Computed values

TiCuSi$_{2}$ (I4/mmm) by DFT-r2SCAN → nearest neighbours (Cu–Si) 2.38 Å, nearest neighbours (Si–Si) 2.55 Å, nearest neighbours (Ti–Si) 2.63 Å
YCr$_{2}$Al$_{20}$ (Fd-3m) by DFT-r2SCAN → mean Bader basin volume (Y) 15.7 Å³, mean Bader basin volume (Cr) 19.0 Å³, mean Bader basin volume (Al) 15.8 Å³
C16H20Mo6N6O22Zn (P-1) by r2SCAN+rVV10 → elastic constant (C44) 26.6 GPa, elastic constant (C55) 15.6 GPa, elastic constant (C66) 17.2 GPa, elastic constant (C14) -3.9 GPa, elastic constant (C15) 1.8 GPa, elastic constant (C16) -7.0 GPa
RhTe6Cl3 (R-3c) by r2SCAN+rVV10 → mean Bader charge (Rh) -0.13 e, mean Bader charge (Te) 0.31 e, mean Bader charge (Cl) -0.59 e